Calculated properties

chlorinated (-111)-oriented slab of monoclinic HfO2 with 9.2 × 10¹⁴ chlorine atoms per cm², reaction Hf* + Cl* + NH3(g) → Hf(NH2)* + HCl(g) at a top Hf atom (originally bonded to 4 O and 3 Cl), surface unit cell of 1.31 nm² by HSE06-D3(BJ)//r2SCAN+rVV10 (remark: not checked against measurements; a state may be metastable; includes the strain of a crowded layer; may include a rearrangement of the surface) => energy of reaction for ligand uptake 0.24 eV
YF3(010) with one added YF3 unit, reaction Y(hfac)* + F* + Hhfac(g) → Y(hfac)2* + HF(g) at the added Y atom (originally bonded to 6 F), 1.66 nm² cell by rev-vdW-DF2//r2SCAN+rVV10 (remark: not checked against measurements) => energy of reaction for ligand uptake 0.02 eV
SrF2(111) slab, reaction Sr* + F* + SiBr4(g) → SrBr* + SiFBr3(g) at a top Sr atom (originally bonded to 7 F), surface unit cell of 1.29 nm² by HSE06-D3(BJ)//r2SCAN+rVV10 (remark: not checked against measurements) => energy of reaction for ligand uptake -0.90 eV
MnCl2(10-14), reaction MnH* + Cl* + H2(g) → MnH2* + HCl(g) at a top Mn atom (originally bonded to 5 Cl), 1.58 nm² cell by RPBE//r2SCAN+rVV10 (remark: not checked against measurements; a state may be metastable) => energy of reaction for ligand uptake 1.50 eV